Calculated properties

- an O vacancy near the interface of amorphous La2O3 on amorphous HfO2, 0.4 Å into the amorphous HfO2 from interface 2, at a site bonded to 3 Hf + 1 La: TASK (remark: one site in one model; the glass itself may hold the carrier; not converged with the cell's size; the same calculation in HSE06 missed its lab check) transition level above valence band of amorphous La2O3 (-1/-2) 3.94 eV
- oxygen vacancy (V_O) close to the interface between amorphous La2O3 and amorphous SiO2, site in the amorphous SiO2 film, 3.3 Å off interface 1, CN = 2 (Si): TASK (remark: one site in one model; the same calculation in HSE06 missed its lab check) transition level above valence band of amorphous La2O3 (+2/0) 0.09 eV